DFT results

* cubic double perovskite Sr2ZnWO6: r2SCAN shortest W–O bond length 1.91 Å, shortest Zn–O bond length 2.06 Å, shortest Sr–O bond length 2.81 Å